DFT results

Crystal & Space group & Case & Theory & Remark & Result \\
\hline
(110) surface of silicon with every outermost atom terminated by a single hydrogen atom & - & etch step F2(g) → F (on a further Si and its neighbour Si) + F (on the site's own Si), with the surface's Si-Si parted (the first reaction of F2 near the Si-Si chain bond of (*Si)(*SiH)SiF2; once the site has reacted with 1 HF), simulation cell of 1.25 nm² & r²SCAN+rVV10 & - & ΔZPE_ads (before reaction) 0.01 eV; ZPE correction to the reaction energy (separated reactants → product) 0.08 eV \\
α-cristobalite SiO2(101) surface with 4.9 single silanol groups per nm² & - & band of the C-C stretch of CH bonded to two C and Ru (mixed with the bend of CH bonded to two C and Ru; scissor of CH2 bonded to C and Ru; one mode per cell) at the reacting site after the step O-H* + Ru(EtCp)(dmpd) → O-Ru(dmpd)* + EtCpH (dmpd = 2,4-dimethylpentadienyl), in-plane cell area of 1.6 nm² & r²SCAN+rVV10 & such values missed their lab check in r2SCAN+rVV10; the product may have lower forms & ω_harm 1508 1/cm \\
aqueous-phase reaction of F⁻/NH4⁺ with the low-k OSG model cluster Si(OH)F2–CH3 that breaks the Si–C bond & - & associative mechanism, 3 additional explicit waters, preformed etchant complex at 1 mol/L & ωB97M-V/C-PCM//B3LYP-D4 & this method missed its lab check & G_rel of the 3rd intermediate (adduct, T = 25 °C, zero at isolated reactants) 52.4 kJ mol⁻¹; Gibbs energy of the fourth transition state relative to the separated reactants (Si-C breaks and H transfer, 25 °C) 149.3 kJ/mol; product-complex free energy at 25 °C, referenced to the free reactants -101.6 kJ mol⁻¹ \\
zinc blende AlN with Fe on 16.7% of the cation sites & - & stress-free, one quasi-random Al40Fe8N48 cell & r2SCAN & not checked against measurements; an electronic state is unsure & energy above the wurtzite phase 42.1 meV per formula unit \\
RuAl (ruthenium aluminide) & No. 221 & randomly distributed Ti_Al substitutional defects, defect-to-lattice-site ratio 2.8:100, corresponding to 6% of the aluminum positions & PBEsol & - & density 8.09 g/cm3; volumetric strain with respect to the ideal crystal with an equal number of sites (error bar of at least 0.5 percentage points) 0.5 % \\
Zn2SnO4 (P4122) with 6.25% of the Zn sites occupied by Al (1.5×10²¹ cm⁻³) & - & neutral dopant in a periodic supercell, site coordinated by 6 O, undoped r2SCAN lattice parameters, site symmetry 2, without SOC & HSE06 on r²SCAN geometries & this method missed its lab check & E_F relative to the VB edge 4.465 eV; energy upshift ΔE of the fundamental absorption edge 1.238 eV; optical m* for n-type carriers 0.450 mₑ; Drude plasma frequency 2.17 eV \\
[Fe(C3H2O4)2(H2O)2]²⁻ in aqueous solution & - & octahedral, quintet, ligand bound by 4 carboxyl O; ligand, in any protonation state: malonate & ωB97M-V/SMD//B3LYP-D4 with no outer waters & - & highest occupied orbital eigenvalue ε_H -7.791 eV; lowest virtual orbital energy ε_L (possibly a diffuse state) 0.749 eV; continuum solvation energy -835.0 kJ mol⁻¹; total dipole moment (COM origin) 13.00 D \\
a-In–Ga–Zn–O with cation ratio In:Ga:Zn = 1:1:4 & - & O atom (bonded to 2 In and 2 Zn; 3.12 Å from the defect) at an O vacancy holding one H (charge +1; as H on metal; the missing O was bonded to 1 In, 1 Ga and 2 Zn; nearest metals Ga at 1.8 Å, Zn at 2.0 Å, In at 2.5 Å, Zn at 2.6 Å and Ga at 3.2 Å) & r2SCAN & such values missed their lab check; a learned potential made the glass; the sign means little, as η is near 1 & C_Q (e²qQ/h) of ¹⁷O -2.45 MHz; electric field gradient asymmetry parameter 0.92 \\
AlSb (F-43m) with O on 6.25% of the Sb sites (1.1×10²¹ cm⁻³) & - & periodic array of neutral dopants, at the undoped r2SCAN+rVV10 lattice, site symmetry 3m, no spin-orbit coupling & HSE06 on r²SCAN geometries & not checked against measurements & O character of the CBM 0.6 %; minority-spin CBM minus majority-spin CBM 0.049 eV \\
amorphous gallium-zinc oxide (1:1 Ga:Zn) & - & Ga atom (bonded to 4 O; 3.54 Å from the defect) at an O vacancy (charge 0; the missing O was bonded to 2 Ga and 1 Zn; nearest metals Ga at 1.4 Å, Zn at 1.9 Å, Ga at 2.0 Å, Ga at 3.3 Å and Ga at 3.4 Å) & r2SCAN & not checked against measurements; a learned potential made the glass; with the core hole its sign may differ & Ga 1s binding energy shift in the initial-state approximation, relative to the Ga mean in the pristine film -0.11 eV; Ga 1s BE shift (initial state only, same atom, defective minus pristine) 0.11 eV \\
clean silver (111) surface & - & ordered monolayer of the carboxylic acid C12H24O2 (R-COOH → RCOO* + ½ H2, R = undecyl) & rev-vdW-DF2 & this kind of calculation missed its lab check & surface coverage that minimizes the energy per molecule (out of 3.97, 4.63 and 5.56) 5.56 molecules/nm² \\
amorphous HfO2 with 6.7 OH per nm², then modified (added HCl: 0.8 per nm²) & - & recoil ejection of Cl from the surface, kick along the outward normal to the Cl atom, which has 1 Cl-Hf bond to the surface and lies 1.27 Å below the highest atom, 1.19 nm² cell at 0 K & r²SCAN molecular dynamics & not checked against measurements; a learned potential made the glass & outward kinetic energy of escaped chlorine (estimated, 8.343 eV recoil) 1.90 eV \\